[DFT-PBE] rhombohedral antimony (space group R-3m, rhombohedral): lowest optical phonon at the zone centre (negative if imaginary) = 106.3 cm⁻¹
[PET-MAD-S 1.6 (machine-learned potential)] As1 C3 Hf2 Zr2 (space group R-3m, rhombohedral): lowest optical phonon at the zone centre (negative if imaginary) = 79.55 cm⁻¹